Simulation summary

## interstitial H near the interface of SiO2 on relaxed Si0.25Ge0.75(001), 0.6 Å into the Si0.25Ge0.75 from interface 2, 2 Si neighbours at charge +1, 1 Si at charge -1
TASK results
remark: one site in one model; a metastable level in HSE06; its rebonding leaves an atom further out short of a bond; the same calculation in HSE06 missed its lab check
defect transition level (+1/0) above E_V of Si0.25Ge0.75: 0.40 eV

## subsurface O interstitial in Si/Ti-terminated C54-TiSi2(131), a < b < c setting, O coverage 1.4 nm⁻², lowest-energy site ≤ 2.15 Å deep
rev-vdW-DF2 results
remark: this method missed its lab check on pure metals; run without spin, though it may be magnetic
energy of absorption of oxygen with respect to gaseous H2O minus H2 (negative when exothermic): 0.11 eV
energy with respect to surface-adsorbed O: 2.06 eV

## CHCHCHCC on the (100) surface of iridium
r2SCAN+rVV10//rev-vdW-DF2 results
remark: the same calculation in rev-vdW-DF2 missed its lab check
energy of formation from CH4(g) and H2(g): 4.42 eV

## NbSi2(10-12) slab with one Zr atom substituted at the Nb site 0.7 Å below its Si-terminated surface
RPBE on rescaled rev-vdW-DF2 geometries results
remark: the same calculation in rev-vdW-DF2 missed its lab check on pure metals
substitutional formation energy E_form (Zr supplied by solid zirconium, Nb removed to solid niobium): -0.11 eV
E_seg (vs. equivalent site 4.1 Å deep, negative when this site is preferred): -0.34 eV

## Al_5 on ML 1T-SnS2, putative global minimum, unreacted with the surface
rev-vdW-DF2 results
remark: the same calculation in r2SCAN+rVV10 missed its lab check; the intact adatom is only metastable; a larger cell may hold a lower, longer shape; rests on an intact structure that is metastable against reacting with the surface
−E_form per atom of the adsorbed cluster, relative to isolated adatoms (positive = stable): 0.13 eV
ΔE for detaching one adatom to infinite separation on the surface: -0.86 eV

## gaseous HfCpF3, name: (cyclopentadienyl)trifluorohafnium
binary-encounter-Bethe (BEB) theory on G0W0 levels//ωB97X-D3(BJ) results
remark: not checked against measurements
Maxwellian electron-impact ionization rate coefficient at T_e = 2 eV: 2.8e-16 m³/s
Maxwellian electron-impact ionization rate coefficient at T_e = 3 eV: 2.5e-15 m³/s
Maxwellian electron-impact ionization rate coefficient at T_e = 5 eV: 1.8e-14 m³/s
Maxwellian electron-impact ionization rate coefficient at T_e = 10 eV: 1e-13 m³/s

## interstitial Si near the interface of SiO2 on Si(001) (model 3), interface 1, 2.3 Å into a-SiO2, charge +2: bonded to 2 O + 2 Si, charge -2: bonded to 3 Si
HISS results
remark: one site in one model; one charge is only metastable; its depth differs with its charge; the same calculation in HSE06 missed its lab check
trap energy E_T − E_V for the -1/-2 transition, referenced to the Si valence band: 2.65 eV

## diffusion of the pair of substitutional Al and a vacancy on Ti sites along the Σ5 (001) twist grain boundary in rock-salt TiN
DFT-PBEsol results
remark: not checked against measurements
barrier height for diffusive migration along [310]: 2.04 eV
barrier height for diffusive migration along [-130]: 2.04 eV
lowest activation energy for migration along the boundary minus that in the bulk: -1.90 eV
migration barrier in the easiest direction minus the bulk's, plus the segregation energy: -3.12 eV

## gas-phase ligand exchange Pt(CH3)2(cod) + SiCl4 → Pt(CH3)(cod)Cl + SiCl3CH3, cod: 1,5-cyclooctadiene
ωB97X-D3(BJ) results
length of the reacting Pt–C bond in the first reactant: 2.06 Å
first-reactant Mayer bond order for the Pt–C bond that undergoes reaction: 0.93
Pt Hirshfeld charge (first reactant): 0.36 e
length of the reacting Si–Cl bond in the second reactant: 2.02 Å
BO_Mayer(Si–Cl) of the reacting bond in reactant 2: 1.25
Hirshfeld charge at the Si center of the second reactant: 0.34 e

## HfO2(-111) (monoclinic, fluorinated, F coverage 18.3 nm⁻²), surface F atom (bonded to Hf, and to Zr of the adsorbate; 0.6 Å below the adsorbate-free surface's top heavy atom) beside intact adsorbed ZrCl4, at a coverage of 0.76/nm²
r2SCAN on r2SCAN+rVV10 geometries results
remark: the surface is metastable, as it has a lower form; partly dissociated, with a bond stretched by over 18%
ground-state q_Bader(F): -0.73 e
Bader charge on core-ionised F, counting the hole's positive charge: -0.01 e

## GeSe in non-crystalline form, reaction Ge-Ge + NH3 → Ge-NH2 + H-Ge of one molecule with one Ge-Ge bond, one bond chosen as typical (2.6 Å), attacked Ge coordinated by 3 Se and 1 Ge, leaving Ge by 2 Se and 1 Ge, angles to the bond 94°, 103°
PBE0-D3(BJ) on r2SCAN+rVV10 geometries results
remark: not checked against measurements; a learned potential made the glass; other bonds change too
insertion energy of the intact molecule from the gas phase to a site beside the bond in the empty glass: 0.38 eV

## wurtzite GaN, substitutional indium on the gallium site paired with substitutional cadmium on the gallium site, charge +1, spin 1, about C1 symmetry, nucleus: Cd with 4 N at 2.11 to 2.20 Å, part of the defect, 2.19 Å from the atom with the most spin
DFT-HSE06 results
remark: the isotropic part lacks core polarization
smallest-magnitude principal value of the ¹¹¹Cd hyperfine tensor: 433 MHz
principal component of the ¹¹¹Cd A tensor intermediate in absolute value: 441 MHz
largest-magnitude principal value of the ¹¹¹Cd hyperfine tensor: 500 MHz

## ZrN [#225], under equibiaxial tensile strain in the (111) plane, relaxed along the normal
DFT-r2SCAN results
remark: past the first instability in r2SCAN
strain energy E_s at biaxial strain ε = 12%: 422.7 meV atom⁻¹
strain energy E_s at biaxial strain ε = 14%: 553.9 meV atom⁻¹
strain energy E_s at biaxial strain ε = 16%: 693.9 meV atom⁻¹
strain energy E_s at biaxial strain ε = 17.2%: 782.2 meV atom⁻¹
strain energy E_s at biaxial strain ε = 18%: 837.3 meV atom⁻¹
strain energy E_s at biaxial strain ε = 19%: 906.8 meV atom⁻¹

## NbN [#187], interstitial carbon (C_i) diffusion, in its equilibrium configuration C kicks out a host N atom and occupies its site
DFT-r2SCAN results
remark: not checked against measurements
migration barrier for 3D diffusion without ZPE correction: 2.86 eV
activation barrier for 3D migration including zero-point vibrational energy: 2.81 eV

## 4H-SiC [#186], substitutional niobium on the silicon site, 4H polytype, charge -1, spin 1, on the quasi-cubic site of Si, about C3v symmetry, nucleus: Si with 4 C at 1.83 to 1.90 Å, 3.13 Å from the atom with the most spin, mean of 6 alike
DFT-HSE06 results
remark: the isotropic part lacks core polarization
²⁹Si A-tensor principal component of least magnitude: -20.3 MHz
middle principal silicon-29 HFC value by magnitude: -20.8 MHz
largest-magnitude principal component of A(²⁹Si): -23.9 MHz

## ordered Hf0.5Zr0.5O2 [#7], substitutional titanium on the hafnium site paired with substitutional gallium on the hafnium site, polar orthorhombic phase, Hf and Zr in alternate (001) planes, charge 0, spin 1/2, about C1 symmetry, nucleus: O with 1 Ti at 1.85 Å and 1 Zr at 2.18 Å, with the most spin
DD-PBE0 on HSE06 geometries results
remark: a lower, rearranged state exists
¹⁷O Fermi contact term: -45.2 MHz
¹⁷O anisotropic HFCC A_aniso (A∥ = A_iso + 2A_aniso): -79.9 MHz
quadrupolar coupling constant χ of oxygen-17: -7.76 MHz
atomic spin population (Voronoi partitioning): 0.507 electrons

## gas-phase reaction Al(CH3O)(CH3)Cl + CH3OH → Al(CH3O)2Cl + CH4
transition-state theory with Eckart tunneling on ωB97M-V//ωB97X-D3(BJ) results
remark: this method missed its lab check on rates; overstated, as the saddle lies below the reactants
log10(k_∞/k_coll) at 100 °C: -4.0
log10(k_∞/k_coll) at 200 °C: -4.3
log10(k_∞/k_coll) at 300 °C: -4.5
log10(k_∞/k_coll) at 400 °C: -4.6

## Si on Hf's site near the interface of Hf0.5Zr0.5O2/SiO2 on Si(001), 0.9 Å into the amorphous Hf0.5Zr0.5O2 from interface 2, the first interface of SiO2 with Hf0.5Zr0.5O2, at a site bonded to 6 O, Fermi level at the VBM of Si, against Si and hcp Hf
DFT-HSE06 results
remark: one site in one model; not converged with the cell's size; a hybrid's energy for a metal is a doubtful reference; not checked against measurements
defect formation energy E_f for q = 0: 2.16 eV

## one boron atom introduced into the amorphous Ti37Al27C36 structure, zero-point energy omitted, average of the model structures
PBEsol on rescaled r2SCAN geometries results
remark: not checked against measurements; a most stable site has a host atom moved to another place, and a lower one may have been missed; a learned potential made the glass
lowest-energy-site solution energy per atom vs. α-rhombohedral B: -0.95 eV

## near-interface oxygen vacancy in the HfO2/Ga-terminated GaAs(001) stack, 0.4 Å into the amorphous HfO2 from interface 2, the lower cation-terminated (001) face of GaAs against HfO2, at a site bonded to 2 Ga + 1 Hf
HISS results
remark: one site in one model; a metastable level in HSE06; a lower structure may be missing; the same calculation in HSE06 missed its lab check
defect transition level (+2/+1) above E_V of GaAs: 0.57 eV

## non-crystalline In–Ga–Zn oxide with [In]:[Ga]:[Zn] = 1:4:1, In atom (neighbours O at 2.03, 2.15, 2.16, 2.18, 2.32 and 2.34 Å; nearest metal Ga at 2.97 Å; 2.87 Å from the defect) at interstitial H (charge +1; as a hydroxyl; nearest metals Ga at 2.2 Å, Zn at 2.4 Å, Ga at 2.7 Å, In at 2.8 Å and In at 2.9 Å)
DFT-r2SCAN results
remark: not checked against measurements; a learned potential made the glass; without the cell's charged background, about 0.2 eV higher per unit of positive charge; with the core hole its sign may differ
initial-state In 1s core-level binding energy shift relative to the In average in the defect-free film: 0.02 eV
initial-state indium 1s core-electron binding energy minus that of the same atom without the defect: 0.36 eV

## amorphous Al2O3 on an amorphous SiO2 substrate, O atom (bonded to 2 Si at 1.62 Å with an angle of 125°; 2.6 Å from the defect's centre; 1.3 Å into the amorphous SiO2 from the interface) at interstitial H (charge -1; 3.8 Å into the amorphous SiO2 from the interface) in a stack
DFT-HSE06 results
remark: one small model of the interface; atoms move off their sites
q_IAO(O) in the ground state: -0.92 e

## non-crystalline In–Ga–Zn oxide with [In]:[Ga]:[Zn] = 5:1:6, O atom (bonded to 1 In and 3 Zn; 3.49 Å from the defect) at an O vacancy holding one H (charge +1; as H on metal; the missing O was bonded to 3 In and 1 Zn; nearest metals Zn at 2.0 Å, In at 2.3 Å, In at 2.4 Å, In at 2.8 Å and In at 2.8 Å)
HSE06 on r2SCAN geometries results
remark: such values missed their lab check; a learned potential made the glass
nuclear quadrupole coupling constant C_Q of ¹⁷O: -1.68 MHz

## a-Ga-Zn-O (cation ratio Ga:Zn = 1:1), Ga atom (with a share of the trapped electrons; neighbours O at 1.86, 1.93 and 2.02 Å; nearest metal Zn at 2.50 Å; 3.48 Å from the defect) at interstitial H (charge -1; as a hydroxyl; nearest metals Zn at 2.4 Å, Zn at 2.4 Å, Zn at 2.6 Å, Zn at 2.7 Å and Zn at 3.2 Å)
HSE06 ΔSCF on r2SCAN geometries results
remark: not checked against measurements; a learned potential made the glass; metals trap two of the electrons; includes a lasting rearrangement of the glass; without the cell's charged background, about 0.2 eV higher per unit of positive charge
Ga 2p chemical shift in binding energy, referenced to the average of all Ga sites in the defect-free film: -0.94 eV